Simulation summary

HfO$_2$($\bar{1}$11) (monoclinic, chlorinated, terminal Cl 2.3/nm², bridging Cl 6.9/nm²), reaction Cl* + Hf(NMe2)4 → NMe2* + HfCl(NMe2)3 (Hf(NMe2)4 = tetrakis(dimethylamido)hafnium), surface cell area 1.31 nm², p = 10 Pa; transition-state theory on r2SCAN+rVV10 (remark: this method missed its lab check on sticking probabilities; a lower path may exist; includes the strain of a crowded layer); Arrhenius E$_a$ of the reaction from the adsorbed state at 250 °C 1.47 eV; log10 of the attempt frequency for reaction from the adsorbed state in s⁻¹ at 250 °C 9.7; base-10 logarithm of the unimolecular rate constant from the adsorbed state in s⁻¹ at 250 °C -4.5; log k$_b$ (base 10, backward reaction, s⁻¹) at 250 °C -3.6; log10 of the reaction probability at 250 °C -17.8